Formula	Space group	Case	Theory	Remark	Result	experiment
TiTa2Mo3 (110) surface	P4/mmm	4.5 Å film	r2SCAN	-	calculated band gap 0.00 eV	-
Sr8Sb5Te	I-4	Bi-for-Sb substitution (site 1 of 2), 1 in 10	HSE06	-	substitution energy 0.29 eV	-
Co7Ag	P1	Cd-for-Ag substitution, 1 in 4	PBEsol	-	substitution energy -0.02 eV	-
MnFe2Ni3	Amm2	(110) surface, 7.4 Å film	HSE06	-	work function 4.01 eV	-
ZnTeMoO6	P21212	-	TM	-	calculated smallest direct gap 3.255 eV	-
Ga6Te5Se	Cm	2D slab, 1 layer	r2SCAN+D3(BJ)	-	cleavage energy 0.26 J/m²	-
FeZn2	I4/mmm	-	r2SCAN	-	net magnetic moment 0.88 μB per atom	-
SrNiO3 (10-10) surface	P63mc	4.6 Å film	PET-OMAD-S+D3(BJ) (machine-learned potential)	-	surface energy 0.98 J/m²	-
BaCrO4	I41/amd	-	HSE06	-	calculated smallest direct gap 4.049 eV	BaCrO4 (Pnma): band gap = 2.63 eV
Sr2CuSi	R3m	-	HISS	-	density of states within about 0.4 eV of the Fermi level 0.496 states/eV per atom	-
ordered InP0.8As0.2 (100) surface	I-4	14.0 Å film	PBEsol	-	surface energy 0.87 J/m²	-
IrPdSi2 (010) surface	P21/m	10.5 Å film	r2SCAN	-	mean distance to the nearest neighbour 2.366 Å; distance between the film's outermost nuclei 8.592 Å; shortest distance between two atoms 2.299 Å	-
SrPd2Ga (10-10) surface	P63/mmc	7.5 Å film	SOGGA	doubtful: it includes the strain energy of another functional's geometry	surface energy 1.32 J/m²	-
MoP2	Cmc21	-	AM05	-	density of states within about 0.4 eV of the Fermi level 0.182 states/eV per atom	-
CdHg2ZnS4	R3m	neutral vacant S site (next to 3 Cd and 1 Hg), 32-atom cell	r2SCANh	-	calculated widest gap near the Fermi level 1.594 eV; calculated gap between filled and empty levels 1.594 eV	-
In2Al2PAs3	Pmm2	Sn-for-In substitution (next to 4 As), 1 in 8	r2SCAN	-	lattice constant a 4.134 Å; lattice constant b 8.237 Å; lattice constant c 5.880 Å; mean distance from the doped site to its 4 nearest neighbours 2.672 Å; change in volume per atom 0.823 %	-
BaSrAu3	Amm2	-	PET-OMAD-S (machine-learned potential)	-	formation energy -0.65 eV per atom	-
CuIn2AsSe2	I-4m2	Sb-for-Se substitution, 1 in 10	r2SCAN	-	lattice constant a 4.220 Å; lattice constant c 17.70 Å; mean distance from the doped site to its 4 nearest neighbours 2.655 Å; change in volume per atom 1.401 %	-
β-CaB4O7	-	Sb-for-Ca substitution, 1 in 4	HSE06	-	calculated widest gap near the Fermi level 3.612 eV; calculated gap between filled and empty levels 1.519 eV; net spin moment of the cell 1 μB; largest spin moment on one atom 0.262 μB	-
RbSnInCl6 (11-20) surface	P312	14.1 Å film	MS1	-	ionization potential 6.88 eV	-
half-Heusler DyPtSb	-	-	HISS	-	net magnetic moment 1.67 μB per atom	-
Fe2PdNi6	-	(001) film, about 7 Å thick (on the ordered crystal's own axes)	SOGGA	-	density of states within about 0.2 eV of the Fermi level 1.361 states/eV per atom; spin polarisation near the Fermi level -72.80 %; largest spin moment on one atom 2.838 μB	-
AlIn2Se3	P1	2D slab, 1 layer	r2SCAN+D3(BJ)	-	ionization potential 6.22 eV	-
LaHCl2	P63/mmc	neutral vacant La site, 32-atom cell, from the pure elements	LDA	doubtful: it includes the strain energy of another functional's geometry	formation energy 8.44 eV	-